Computed values

formula, space group, system, theory, remark, result
the gas-phase abstraction Al(CH3)2Cl + GeH3 → Al(CH3)2 + GeH3Cl, -, -, ωB97X-D3(BJ), -, Al-Cl distance (reacting bond in the first reactant) 2.11 Å; Al-Cl Mayer bond order (reacting bond in the first reactant) 1.14; Hirshfeld charge on the Al in the first reactant 0.58 e
hafnium zirconium oxide HfZrO4, "Pc, No. 7", "W_Hf–C_O center, polar orthorhombic phase, Hf and Zr in alternate (001) planes, charge 0, on the O site with 2 Hf at 2.04 to 2.13 Å and 1 Zr at 2.17 Å, atom: W with 1 C at 1.78 Å and 6 O at 2.03 to 2.44 Å, part of the defect", PBEsol ΔSCF on r²SCAN geometries, "such values missed their lab check, which had only other elements", core-level W 4f binding-energy shift (relative to W on Hf's site at charge +2) -2.66 eV
clean cobalt (0001) surface, -, "reaction BH3 → BH2* + H* (dissociative adsorption), 0.84 nm² surface cell", r²SCAN+rVV10, -, B-H distance at the transition state (a bond that the reaction breaks) 1.71 Å; lower bound on the transition state's imaginary frequency 646 cm-1
bare β-Si3N4(0001), -, "Ge atom (in GeH3; bonded to 3 H, and to N of the surface) of reacted GeH4 (split into GeH3 (on N and Si) and H (on Si)), coverage 0.67 per nm²", r²SCAN ΔSCF on r²SCAN+rVV10 geometries, "not checked against measurements; the surface is metastable, as it has a lower form; a 3p hole stands in for the 3d one; other products may be lower", core-level Ge 3d5/2 binding-energy shift (relative to Ge bonded to 4 H in gaseous GeH4) 0.42 eV; initial-state part of the Ge 3d5/2 shift (relative to Ge bonded to 4 H in gaseous GeH4) 2.42 eV; final-state (screening) part of the Ge 3d5/2 shift (relative to Ge bonded to 4 H in gaseous GeH4) -2.00 eV
ScF3(100) surface at a six-coordinate site, -, "reaction Sc(NMe2)* + F* + HNMe2(g) → Sc(NMe2)2* + HF(g) at a top Sc atom (originally bonded to 6 F), 1.62 nm² surface cell", ωB97M-V//r²SCAN+rVV10, not checked against measurements; a state may be metastable, reaction energy of the ligand's uptake 1.34 eV
ruthenium silicide RuSi, "Pm-3m, No. 221", "rhodium diffusing by the vacancy mechanism, substitutional on the Ru site, paired with V_Ru", optB86b-vdW on r²SCAN geometries, not checked against measurements, solute-vacancy binding energy (positive if they attract) 0.18 eV
a Si dangling bond (backed by three Si) near the interface of HfO2 on Si(001), -, "0.7 Å into the Si from interface 2, the lower (001) face of Si against HfO2, total charge 0, reaction: Si-F + H2O → Si-OH + HF", DFT-HSE06, one path at one site in one model; an end point may not be fully relaxed; the path dips below its start; the path dips below its end; not checked against measurements, reaction energy (final less initial state) 0.26 eV
IrO2, P42/mnm, "interstitial B, most stable site, B next to 4 O", DFT-r2SCAN, -, vibrational energy ħω of B in the fixed host (lowest of three modes) 89 meV; vibrational energy ħω of B in the fixed host (middle of three modes) 101 meV; vibrational energy ħω of B in the fixed host (highest of three modes) 101 meV